Computed values

1. Tl2ZnF8 [C2/m]: HSE06 theoretical least direct gap 3.17 eV
2. rhombohedral Bi2MgTe4 [R-3m]: rev-vdW-DF2 formation energy -0.4 eV per atom
3. HgP2 [Pna21]: r2SCAN+rVV10 volume 23 Å³ per atom
4. tetragonal BaZnAsF [P4/nmm], gap: G0W0, wavelength: 808, thickness: 500: r2SCAN with independent particles and G0W0's gap, at long wavelengths long-wave refractive index by independent particles 2.61, long-wave birefringence by independent particles 0.248
5. rhombohedral Fe3CrO6 [R-3], element: Fe: PBEsol+U+V (U and V by linear response) largest moment of an atom by PBEsol+U+V 3.87 μB
6. hexagonal Rh6Si2B [P-62m]: r2SCAN density 10.15 g/cm³, energy above competing phases 104 meV/atom, cohesive energy 5.85 eV/atom, states at Fermi level 0.82 per eV per atom
7. hexagonal Re3Ni3IrPt [P-6m2]: r2SCAN formation energy 0.0 eV per atom
8. monoclinic Mn5PtGa2O12 [C2/m]: PBEsol (remark: the magnetic order is undecided) magnetic moment 0.2 μB per atom
9. cubic VCrRh6 [Fm-3m]: r2SCAN magnetisation 0.19 T, size of the spin polarisation at Fermi level 22 %, lead of parallel spins over the best other order 160 meV per magnetic atom
10. monoclinic AgTeO3 [P2_1/m]: r2SCAN volume 14 Å³ per atom
11. Ag3U4O13 [Amm2]: r2SCAN+U largest atomic moment 0.87 μB, magnetisation 0.02 T, size of the spin polarisation at Fermi level 0.0 %, lead of parallel spins over the best other order 683 meV per magnetic atom
12. cubic Ti3Zn(111) surface [Pm-3m]: r2SCAN work function 4.4 eV
13. Cu3Zn(OH)6Cl2 [R-3m]: r2SCAN formation energy -1.0 eV per atom
14. CsInI2 [P4/nmm]: HSE06 magnetic moment 0.0 μB per atom
15. cubic RbHg2F6 [Fm-3m]: r2SCAN shear modulus 19 GPa, Young's modulus 51 GPa
16. monoclinic LuAlB2O6 [C2/c]: PBE magnetic moment 0.0 μB per atom
17. orthorhombic Sc2Mn3Be [Pmma]: r2SCAN formation energy -0.1 eV per atom
18. orthorhombic Rb2CoO3 [Cmme]: HSE06 magnetic moment 0.0 μB per atom
19. monoclinic PaCl4F [Cc]: r2SCAN+rVV10 volume 28 Å³ per atom
20. hexagonal Gd2ScB6 [P6/mmm]: PBE magnetic moment 0.0 μB per atom
21. tetragonal La3O4I [P4/mmm]: r2SCAN+rVV10 volume 21 Å³ per atom
22. monoclinic Mn2ZrN2 [C2/m]: r2SCAN+rVV10 theoretical band gap 0.0 eV
23. orthorhombic CaHfS3 [Pnma]: HSE06 theoretical least direct gap 2.34 eV
24. orthorhombic Ta3Ni4IrPt2 [Pmmn]: r2SCAN largest atomic moment 0.18 μB, magnetisation 0.00 T, size of the spin polarisation at Fermi level 0.0 %, lead of parallel spins over the best other order -1 meV per magnetic atom